Simulation summary

PBEsol on HSE06 geometries predicts that the fluorine-yttrium pair (F_O–Y_Zr) in monoclinic zirconia (space group P2₁/c, no. 14) (charge +1, spin 1/2, on the O site with 3 Zr at a mean 2.09 Å, about C1 symmetry, nucleus: Zr with 7 O at 2.07 to 2.19 Å, 2.16 Å from the atom with the most spin) (remark: the isotropic part lacks core polarization) has a ⁹¹Zr anisotropic hyperfine coupling constant b (A∥ = a + 2b) of -0.44 MHz.